DFT results

| compound | symmetry | system | method | shortest interatomic distance d(Hf–Si) at the highest stress for pairs that were neighbours before straining [Å] | maximum Hf–Si bond length at peak stress (bonds as defined in the unstrained crystal) [Å] | shortest Si–Si bond length at peak stress among bonds present in the unstrained crystal [Å] | d_max(Si–Si) at peak stress over the neighbour pairs of the undeformed lattice [Å] |
|---|---|---|---|---|---|---|---|
| orthorhombic HfSi2 (hafnium silicide) | Cmcm | C49 structure, axes c < a < b, in tension along [010], other stresses relaxed | r2SCAN meta-GGA | 2.79 | 3.41 | 2.4 | 2.48 |